Calculated properties

MgZnSn2O6 [R3] by r2SCAN+rVV10 → lowest q = 0 optical phonon frequency ν_opt (minus sign if imaginary) 133.0 cm-1
FeCo₂Sn₃ [Cmmm, #65] by PBE (remark: doubtful) → lowest q = 0 optical phonon frequency ν_opt (minus sign if imaginary) 68.64 cm-1
SrGe2 [P-3m1] by PBE → lowest q = 0 optical phonon frequency ν_opt (minus sign if imaginary) 110.4 cm-1
Ge2STe [Pm], -1.6% biaxial strain in the (001) plane by PBE → lowest q = 0 optical phonon frequency ν_opt (minus sign if imaginary) 57.62 cm-1